Calculated properties

| Formula | Space group | System | Functional | Remark | Result | experimental value |
|---|---|---|---|---|---|---|
| Ga2In5P6As | R3m | - | HSE | - | theoretical max. energy gap near EF 0.954 eV; theoretical E_LUMO − E_HOMO 0.954 eV | - |
| SnCr2MnO6 | R3 | - | DD-r2SCANH | - | theoretical max. energy gap near EF 3.086 eV; theoretical E_LUMO − E_HOMO 3.086 eV; largest atomic spin magnetic moment 4.335 μ_B | - |
| NaGaGeS4 | I-4 | B substituting for Ge, 1 in 4 | HSE | - | theoretical max. energy gap near EF 3.188 eV; theoretical E_LUMO − E_HOMO 0.311 eV; net spin magnetic moment per cell 1 μ_B; largest atomic spin magnetic moment 0.148 μ_B | - |
| Na2CaZn2O4 | C2/m | Au substituting for Zn, 1 in 6 | HSE | - | theoretical max. energy gap near EF 1.988 eV; theoretical E_LUMO − E_HOMO 1.248 eV; net spin magnetic moment per cell 1 μ_B; largest atomic spin magnetic moment 0.255 μ_B | - |
| BaP3 | C2/m | Sn substituting for P (3-fold site), 1 in 24 | HSE | - | theoretical max. energy gap near EF 0.698 eV; theoretical E_LUMO − E_HOMO 0.000 eV | - |
| K2NiF4-type dicalcium silicate | - | Pb on the Si site (PbSi), 1 in 5 | r²SCAN | - | theoretical max. energy gap near EF 3.791 eV; theoretical E_LUMO − E_HOMO 3.791 eV | - |
| MgRbSbBr6 | P312 | Cl on the Br site (ClBr), 5.56% Cl | HSE | - | theoretical max. energy gap near EF 3.797 eV; theoretical E_LUMO − E_HOMO 3.797 eV | - |
| ordered Sn0.5Ge0.5Se | - | isolated sheet | GGA-PBEsol | - | theoretical max. energy gap near EF 0.747 eV; theoretical E_LUMO − E_HOMO 0.747 eV | - |
| rock-salt MgSe | Fm-3m | C substituting for Se, 1 in 27 | LC-ωPBE | doubtful | theoretical max. energy gap near EF 6.351 eV; theoretical E_LUMO − E_HOMO 6.351 eV | undoped MgSe (zinc blende, F-43m): band gap 4.05 eV (300 K) |
| Al2Mg2Se3Te2 | P-3m1 | neutral Se vacancy (VSe) (4-fold site), 36-atom cell | LDA | - | theoretical max. energy gap near EF 1.446 eV; theoretical E_LUMO − E_HOMO 1.446 eV | - |
| cadmium diarsenide (CdAs2) | I4122 | Co on the As site (CoAs), 1 in 16 | mBJ | - | theoretical max. energy gap near EF 0.630 eV; theoretical E_LUMO − E_HOMO 0.630 eV | undoped CdAs2 (tetragonal, I4122): band gap 1.0 eV |
| Cd5ZnS5Se | Cm | As substituting for S (site 1 of 5), 10% As | HSE | - | theoretical max. energy gap near EF 1.031 eV; theoretical E_LUMO − E_HOMO 0.000 eV; net spin magnetic moment per cell 1 μ_B; largest atomic spin magnetic moment 0.328 μ_B | - |
| Cd2GeAs4 | Pnma | vanadium on the Cd site, 1 in 8 | HSE | doubtful: the k-points may have missed a band edge, or a crossing of bands | theoretical max. energy gap near EF 0.879 eV; theoretical E_LUMO − E_HOMO 0.879 eV | - |
| AlIn2PAs2 | P3m1 | - | GGA-PBEsol | - | theoretical max. energy gap near EF 0.371 eV; theoretical E_LUMO − E_HOMO 0.371 eV | - |
| ZnLiRbO2 | C2/m | Au on the Zn site (AuZn), 1 in 6 | HSE | doubtful | theoretical max. energy gap near EF 1.736 eV | - |
| SnPbAg2Cl6 | R3 | neutral Ag vacancy (VAg) (site 1 of 2), 30-atom cell | r2SCAN+rVV10 | - | theoretical max. energy gap near EF 2.195 eV; theoretical E_LUMO − E_HOMO 0.369 eV | - |